Computed values

We ran r2SCAN+U+rVV10 on rhombohedral LiCoRh₂F₁₂ in R3̄ and found that its shear elastic modulus is 27 GPa and its Young's modulus (Y) is 66 GPa.

When orthorhombic Ta₂ON₂ in Pca2₁ is calculated with r2SCAN meta-GGA, the formation energy is -1.81 eV/atom.

We ran r2SCAN meta-GGA on monoclinic Fe₂Ga₃Al₅ in P2₁ and found that its max. atomic moment is 0.96 μ_B, its μ_0M_s is 0.01 T and its magnitude of the spin polarisation P at the Fermi energy is 6 %.

We ran r2SCAN meta-GGA on NaCa6Ni3O12 in R32 and found that its max. atomic moment is 1.89 μ_B, its μ_0M_s is 0.00 T and its energy change from FM to the most stable non-FM ordering is -3 meV per magnetic atom.

We ran r2SCAN meta-GGA on V2FeIr in Cmcm and found that its volume is 13.1 A^3/atom.

We ran r2SCAN meta-GGA on the (001) facet of orthorhombic Sn₃Ge in Pmma and found that its E_surf is 0.70 J/m2.

We ran r2SCAN+rVV10 on Cu3Sn2O5 in P1 and found that its calculated smallest direct gap is 1.20 eV.

When orthorhombic NbPO₅ in C222₁ is calculated with DD-RSH-CAM with spin-orbit coupling, the calculated energy band gap is 5.24 eV.

When rhombohedral PtGeO₃ in R3̄ is calculated with r2SCAN meta-GGA, the net spin moment is 0.00 μB/atom.

We ran r2SCAN meta-GGA on triclinic Ca₂Hf₅O₁₂ in P1̄ and found that its formation energy is -3.69 eV/atom.

When monoclinic Lu₂NiO₅ in C2/m is calculated with PET-MAD, harmonic, on a structure that the potential relaxed and DFT didn't, the minimum optical mode frequency at Γ from a machine-learning force field (MLFF, imaginary modes negative) is 107 cm^-1, the highest Γ-point phonon frequency without LO-TO splitting (machine-learning potential) is 634 cm^-1, the lowest vibrational wavenumber among modes that double the unit cell (machine-learned force field, negative when imaginary) is 59 cm^-1, the most negative phonon frequency (MLIP, 0 if no imaginary modes) is 0 cm^-1, the highest phonon frequency from a machine-learned interatomic potential is 656 cm^-1 and the ⟨ω_ph⟩ (ML potential) is 358 cm^-1.

We ran r2SCAN meta-GGA on the (011̄6) facet of trigonal Fe₆CoIrPt in P3̄m1 and found that its electron work function is 4.91 eV.

When cubic Hf(CO₃)₂ in Pa3̄ is calculated with r2SCAN+rVV10, the formation energy is -2.19 eV/atom.

When trigonal FePtIrTe₅ in P3m1 is calculated with r2SCAN meta-GGA, the B_0 is 36 GPa.

When tetragonal Fe₃Rh₄In in P4/mmm is calculated with r2SCAN meta-GGA, the formation energy is -0.30 eV/atom.

We ran r2SCAN+U on triclinic Cu₃ZnFe₈O₁₆ in P1 and found that its net spin moment is 0.82 μB/atom.

We ran r2SCAN+U on orthorhombic CoO in Ama2 and found that its net spin moment is 0.00 μB/atom.

When tetragonal Be₄As₂S in P4₂/nmc is calculated with r2SCAN+rVV10, the B_0 is 88 GPa.

When tetragonal Li₂HgTe₂ in I4̄2d is calculated with r2SCAN+rVV10, the volume is 28.4 A^3/atom.

When triclinic LaMnAlO₄ in P1 is calculated with r2SCAN+U, the formation energy is -3.17 eV/atom.

When monoclinic MnSnVO₆ in P2₁/c is calculated with r2SCAN+U+rVV10, the density is 5.59 g/cm3 and the energy relative to competing phases is 56 meV per atom.

When HfNbMn3Al in P63mc is calculated with r2SCAN meta-GGA, the max. atomic moment is 3.01 μ_B, the μ_0M_s is 0.00 T, the magnitude of the spin polarisation P at the Fermi energy is 0.00 % and the energy change from FM to the most stable non-FM ordering is -143 meV per magnetic atom.

When ZrNbFe2Ru2Sn2 in P-4m2 is calculated with r2SCAN+rVV10, the density is 9.65 g/cm3, the energy relative to competing phases is 118 meV per atom, the E_coh is 5.64 eV/atom and the Fermi-level density of states is 0.51 per eV per atom.

We ran HSE06 hybrid DFT on rhombohedral MgNiFeRuO₆ in R3 and found that its calculated smallest direct gap is 2.36 eV.

When FeGaB in Cmmm is calculated with r2SCAN meta-GGA, the volume is 11.0 A^3/atom.

We ran r2SCAN+rVV10 on hexagonal Mg₂O(CN₂) in P6₃/mmc and found that its formation energy is -1.50 eV/atom.

When monoclinic La₄Co₂Sn₅ in C2/m is calculated with r2SCAN meta-GGA, the volume is 26.8 A^3/atom.

We ran r2SCAN+rVV10 on triclinic RhSbTeO₆ in P1̄ and found that its volume is 12.0 A^3/atom.

We ran r2SCAN meta-GGA on tetragonal MnCo₃H in I4mm and found that its volume is 9.6 A^3/atom.

We ran r2SCAN meta-GGA on tetragonal KAg₂F₆ in P4/m and found that its density is 4.07 g/cm3, its E_coh is 3.02 eV/atom and its Fermi-level density of states is 0.174 per eV per atom.

When orthorhombic Mn₃IrAl₂ in Amm2 is calculated with r2SCAN meta-GGA, the formation energy is -0.44 eV/atom.

We ran r2SCAN+rVV10 on triclinic Y₂ZnNiSe₅ in P1 and found that its formation energy is -1.43 eV/atom.